A two-dimensional structure of BiSbSeTe2 was studied in PET-OMAD-S (machine-learned potential), where its formation energy equals -0.19 eV per atom.
Within PW91, the (100) face of tetragonal hafnium(IV) oxide (5.4 Å film) is found to have an ionization potential of 4.96 eV.
Within DFT (PBEsol), the (11-20) surface of Co2PdNi (space group R-3m) (3.8 Å film) is found to have a mean distance to the nearest neighbour of 2.343 Å, a distance between the film's outermost nuclei of 2.796 Å and a shortest distance between two atoms of 2.178 Å.
Within SevenNet-l3i5+D3(BJ) (machine-learned potential), AgInTe2 (space group I-42d) is found to have a bulk modulus of 39 GPa. As measured, AgInTe2 (I-42d) has a bulk modulus of 29.6 GPa (chalcopyrite).
Within DFT (PBEsol), the (100) face of NiCu2 (space group Immm, No. 71) (5.0 Å film) is found to have a surface energy of 2.19 J/m².
Within DFT (PBEsol), the (100) face of CdHgS2 (space group Pca2_1, No. 29) (3.6 Å film) is found to have an ionization potential of 5.55 eV.
Within DFT (PBE), the (010) face of CoNiB2 (space group Amm2, No. 38) (4.3 Å film) is found to have a work function of 4.77 eV.
The (11-20) face of SrInAl2Sb (space group P3m1, No. 156) (4.5 Å film) was studied in DFT (PBE), where its ionization potential equals 3.96 eV.